Computed values

| Formula | Symmetry | Case | Functional | Remark | Result |
|---|---|---|---|---|---|
| monoclinic BaSI | C2/m, No. 12 | (010) surface plane, 9.5 Å thick layer | WC | - | ionization potential 4.23 eV |
| TaCo2Ni | I-4m2 | (100) surface, 5.4 Å film | vdW-DF-cx | - | work function 4.29 eV |
| monoclinic PtTeCl2 | P21/m, No. 11 | substitutional Bi on the Pt site (BiPt), sublattice concentration 1/8 | r2SCAN meta-GGA | - | net spin moment of the cell 1 μB; largest spin moment on one atom 0.368 μB |
| monoclinic Al4Ga4N7As | Cm, No. 8 | neutral Ga vacancy (VGa) (site 1 of 4), 32-atom supercell | r2SCAN meta-GGA | doubtful: a missing or small moment may come from starting with too little spin, or none | density of states within about 0.4 eV of the Fermi level 0.156 states/eV per atom |
| hexagonal CuScGe | P-62m, No. 189 | - | vdW-DF | doubtful: it includes the strain energy of another functional's geometry | formation energy -0.56 eV per atom |
| CoMn | Pm-3m | - | AM05 | - | density of states within about 0.4 eV of the Fermi level 1.008 states/eV per atom; spin polarisation near the Fermi level 68.74 %; largest spin moment on one atom 2.649 μB |
| In5GaAl4P6Sb4 | Cm | - | GGA-PBEsol | - | formation energy -0.16 eV per atom |
| orthorhombic SnPd7P2 | Fmmm, No. 69 | (110) surface plane, 7.9 Å thick layer | HISS | - | calculated band gap 0.00 eV |
| Mo3Ge2Si4 | I4/mmm | (101) surface, 9.6 Å film | HSE06 hybrid DFT | - | work function 4.67 eV |
| tetragonal ZnCN2 | I-42d, No. 122 | (110) surface plane, 9.3 Å thick layer | HSE06 hybrid DFT | - | calculated smallest direct gap 4.916 eV |
| Janus SnSSe | - | 2D sheet, 2-layer slab | rev-vdW-DF2 | - | mean electron effective mass 0.34 electron masses |
| hexagonal BeLiAs | P63mc, No. 186 | (11-20) surface plane, 3.8 Å thick layer | HSE06 hybrid DFT | - | surface energy 0.76 J/m² |
| hexagonal InNi3 | P63/mmc, No. 194 | substitutional Ta on the In site (TaIn), sublattice concentration 1/6 | HSE06 hybrid DFT | doubtful | net spin moment of the cell 8.138 μB |
| Ca6Sn2O | Fm-3m | neutral Sn vacancy, 36-atom cell | r2SCAN meta-GGA | doubtful: the moment doesn't fit the electron count, so bands are partly filled on this k-mesh | net spin moment of the cell 1.5 μB; largest spin moment on one atom 0.021 μB |
| TiW4 | I4/m | (110) surface, 10.0 Å film | EAM (force field) | - | surface energy 3.17 J/m² |
| orthorhombic Al3ZrHfSc | Imm2, No. 44 | - | rev-vdW-DF2 | - | density of states within about 0.4 eV of the Fermi level 0.756 states/eV per atom |